Computed values

| compound | symmetry | system | theory | remark | result |
|---|---|---|---|---|---|
| HfZr5N8 | R-3m | - | PET-OMat-S (machine-learned potential) | - | v$_t$ (polycrystal) 3.440 km s⁻¹; Debye temperature from elastic constants 480.4 K |
| YSc$_3$Cu$_4$ | Im-3m | - | LDA | - | N(E) within ~0.4 eV of E$_F$ 0.762 states/eV per atom; mixing energy relative to YCu and ScCu in the Pm-3m structure 21.86 meV per atom |
| InAl2AsSb2 | Cm | (010) surface, 6.6 Å film | r2SCAN | - | average nearest-neighbor distance 2.556 angstrom; slab thickness between the outermost nuclei 5.076 angstrom; shortest interatomic contact 2.419 angstrom |
| (010)-oriented InGaSb$_2$ surface | Cm | t$_{film}$ = 8.6 Å | PBEsol | - | average nearest-neighbor distance 2.783 angstrom; slab thickness between the outermost nuclei 6.407 angstrom; shortest interatomic contact 2.680 angstrom |
| InAlP$_2$ | P-4m2 | neutral In$_{Al}$ center, 32-atom supercell, elemental reference states | PBE | doubtful: it includes the strain energy of another functional's geometry | ΔE$_f$ 0.95 eV |
| (11-20)-oriented TiNbAlC surface | P6$_3$mc | t$_{film}$ = 6.2 Å | PBE | - | average nearest-neighbor distance 2.225 angstrom; slab thickness between the outermost nuclei 4.577 angstrom; shortest interatomic contact 2.017 angstrom |
| Zr2S3O | Pmc21 | - | PBEsol | - | computed bandgap energy 0.00 eV |
| rock-salt ZrC | Fm-3m | (001) surface, 9.3 Å film | PBEsol | - | N(E) within ~0.2 eV of E$_F$ 0.157 states/eV per atom |
| (10-10)-oriented hexagonal close-packed Ru surface | - | t$_{film}$ = 14.1 Å | PBE | - | surface energy per unit area 3.02 J m⁻² |
| BaSr2PbO | P4/mmm | - | PBE | doubtful | shear modulus (VRH average) 29.10 GPa; isotropic Young's modulus in the Voigt–Reuss–Hill (VRH) scheme 69.75 GPa; ν$_{VRH}$ 0.199; aggregate compressional wave velocity V$_P$ 3.614 km s⁻¹; v$_t$ (polycrystal) 2.216 km s⁻¹; Debye temperature from elastic constants 234.3 K |
| TaNbN | P4/nmm | O$_{N}$ center, on 1 of 8 sublattice sites | PBE | - | N(E) within ~0.4 eV of E$_F$ 0.569 states/eV per atom |
| Zn$_2$SiO$_4$ | I-42d | neutral H$_{i}$ center, supercell of 28 atoms | PBEsol | doubtful | net spin magnetisation per cell 0.265 μB; maximum atom-resolved spin moment 0.004 μB |